Computed values

formula, case, functional, remark, result
amorphous gallium zinc oxide with an atomic Ga:Zn ratio of 2:1, "O atom (bonded to 2 Ga and 1 Zn; 3.52 Å from the defect) at an O vacancy holding one H (charge -1; as H on metal; the missing O was bonded to 2 Ga and 1 Zn; nearest metals Ga at 1.6 Å, Zn at 1.8 Å, Ga at 3.1 Å, Zn at 3.4 Å and Ga at 3.5 Å)", LAK on r2SCAN geometries, such values missed their lab check; a learned potential made the glass; metals trap two of the electrons, ¹⁷O quadrupolar coupling constant C_Q 5.33 MHz
amorphous gallium zinc oxide with an atomic Ga:Zn ratio of 5:1, "O atom (bonded to 3 Ga; 3.53 Å from the defect) (the lower in coupling of 2 such) at interstitial H (charge -1; as a hydroxyl; nearest metals Ga at 2.4 Å, Ga at 2.6 Å, Ga at 2.7 Å, Zn at 3.0 Å and Ga at 3.2 Å)", HSE06 on r2SCAN geometries, such values missed their lab check; a learned potential made the glass; metals trap two of the electrons, ¹⁷O quadrupolar coupling constant C_Q 5.05 MHz
amorphous indium zinc oxide with an atomic In:Zn ratio of 2:1, "O atom (bonded to 4 In; 3.16 Å from the defect) at interstitial H (charge -1; as H on metal; nearest metals In at 1.9 Å, In at 2.0 Å, In at 2.2 Å, In at 3.0 Å and Zn at 3.3 Å)", r2SCAN, such values missed their lab check; a learned potential made the glass; usually not the lowest form at this charge; includes a lasting rearrangement of the glass, ¹⁷O quadrupolar coupling constant C_Q 3.32 MHz; EFG asymmetry parameter η 0.54
amorphous indium zinc oxide with an atomic In:Zn ratio of 1:3, "O atom (bonded to 4 Zn; 3.29 Å from the defect) at an O vacancy holding one H (charge +1; as H on metal; the missing O was bonded to 4 Zn; nearest metals Zn at 1.9 Å, Zn at 2.0 Å, Zn at 2.0 Å, Zn at 3.0 Å and Zn at 3.5 Å)", LAK on r2SCAN geometries, such values missed their lab check; a learned potential made the glass, ¹⁷O quadrupolar coupling constant C_Q 1.26 MHz
amorphous indium gallium oxide with an atomic In:Ga ratio of 1:5, "O atom (bonded to 3 Ga; 2.93 Å from the defect) at an O vacancy (charge 0; the missing O was bonded to 3 Ga; nearest metals Ga at 1.4 Å, Ga at 1.8 Å, Ga at 2.2 Å, Ga at 3.4 Å and Ga at 3.4 Å)", LAK on r2SCAN geometries, such values missed their lab check; a learned potential made the glass, ¹⁷O quadrupolar coupling constant C_Q 5.10 MHz
amorphous In-Zn oxide (In:Zn = 5:1), "O atom (bonded to 1 In and 2 Zn at 1.92 to 2.04 Å), defect-free, quenched sample 7", r2SCAN, such values missed their lab check; a learned potential made the glass, ¹⁷O quadrupolar coupling constant C_Q -2.84 MHz; EFG asymmetry parameter η 0.50
amorphous phase of In-Ga-Zn-O with 1:4:1 cation stoichiometry, "O atom (bonded to 1 In, 2 Ga and 1 Zn; to 1 In and 2 Ga without the defect; 3.83 Å from the defect) at an O vacancy holding one H (charge -1; as H on metal; the missing O was bonded to 1 In and 2 Ga; nearest metals In at 1.7 Å, Ga at 1.9 Å, Ga at 1.9 Å, Ga at 3.2 Å and Ga at 3.6 Å)", LAK on r2SCAN geometries, "such values missed their lab check; a learned potential made the glass; metals trap two of the electrons, and in HSE06 such forms are almost never as stable as charge +1", ¹⁷O quadrupolar coupling constant C_Q 4.11 MHz
amorphous indium gallium oxide with an atomic In:Ga ratio of 1:2, "O atom (bonded to 3 Ga at 1.81 to 1.99 Å), pristine, quenched model 6", HSE06 on r2SCAN geometries, such values missed their lab check; a learned potential made the glass, ¹⁷O quadrupolar coupling constant C_Q 3.28 MHz
amorphous gallium zinc oxide with an atomic Ga:Zn ratio of 1:2, "O atom (bonded to 2 Ga and 2 Zn at 1.92 to 2.04 Å), pristine, quenched model 6", r2SCAN, such values missed their lab check; a learned potential made the glass, ¹⁷O quadrupolar coupling constant C_Q 1.64 MHz; EFG asymmetry parameter η 0.15
amorphous phase of In-Ga-Zn-O with 2:1:3 cation stoichiometry, "O atom (bonded to 1 In, 1 Ga and 2 Zn; 3.22 Å from the defect) at an O vacancy (charge 0; the missing O was bonded to 2 In and 1 Zn; nearest metals Zn at 1.3 Å, In at 2.1 Å, In at 2.2 Å, Ga at 2.9 Å and Ga at 3.0 Å)", HSE06 on r2SCAN geometries, such values missed their lab check; a learned potential made the glass, ¹⁷O quadrupolar coupling constant C_Q 2.20 MHz
amorphous phase of In-Ga-Zn-O with 2:3:1 cation stoichiometry, "O atom (bonded to 2 In and 1 Ga; 2.71 Å from the defect) at an O vacancy holding two H (charge 0; as two H on metals; the missing O was bonded to 1 In and 2 Ga; nearest metals In at 1.9 Å, Ga at 2.0 Å, Ga at 2.5 Å, Ga at 3.2 Å and Ga at 3.6 Å)", LAK on r2SCAN geometries, such values missed their lab check; a learned potential made the glass; includes a lasting rearrangement of the glass, ¹⁷O quadrupolar coupling constant C_Q 4.00 MHz
amorphous phase of In-Ga-Zn-O with 5:1:6 cation stoichiometry, "O atom (bonded to 3 In and 1 Zn; 3.76 Å from the defect) at an O vacancy holding one H (charge -1; as H on metal; the missing O was bonded to 1 In and 2 Zn; nearest metals Zn at 1.9 Å, Zn at 2.0 Å, In at 2.4 Å, In at 2.7 Å and Zn at 2.8 Å)", r2SCAN, "such values missed their lab check; a learned potential made the glass; metals trap two of the electrons, and in HSE06 such forms are almost never as stable as charge +1", ¹⁷O quadrupolar coupling constant C_Q 1.22 MHz; EFG asymmetry parameter η 0.57